formula  space group  system  theory  result
NiIr  R-3m, No. 166  -  r2SCAN meta-GGA  g(E_F) 1.10 per eV per atom
CaCuGe  P6_3/mmc, No. 194  -  r2SCAN meta-GGA  main component V_zz of the EFG tensor at Ca -0.64 ×10²¹ V/m²; η_Q(Ca) 0.00; magnitude of C_Q(Ca) 0.633 MHz; highest nuclear quadrupole resonance frequency of calcium 0.136 MHz; main component V_zz of the EFG tensor at Cu 4.71 ×10²¹ V/m²; η_Q(Cu) 0.00
Mn2MoAl  P4/mmm  -  r2SCAN meta-GGA  ratio of absorption cross-section to particle volume for a small sphere suspended in water at wavelengths of 400 to 700 nm 9.7 μm²/μm³; ratio of absorption cross-section to particle volume for a small sphere suspended in water at wavelengths of 700 to 1350 nm 5.2 μm²/μm³
BaY4Si3O13  P6_3, No. 173  -  r2SCAN meta-GGA  effective mass of electrons 1.90 m_0
Rb3Ce2InSe6  C2/m, No. 12  -  r²SCAN+rVV10  electron effective mass along the b axis 0.73 m_0; electron m* (∥ a) 0.73 m_0; effective electron mass along c* 16 m_0
HfPtSi  Pnma  -  r2SCAN meta-GGA  5d-projected local density of states at the Fermi level per eV per hafnium atom 0.12; 5d-projected local density of states at the Fermi level per eV per platinum atom 0.043; 3p-projected local density of states at the Fermi level per eV per silicon atom 0.027
La3NiIr2Sn3  P-62m, No. 189  Ir-193 Mossbauer data  r2SCAN meta-GGA  Ir IS vs. Ir metal 1.04 mm/s
ordered Hf3In0.5Al0.5  P4/mmm, No. 123  -  r2SCAN meta-GGA  g(E_F) 0.73 per eV per atom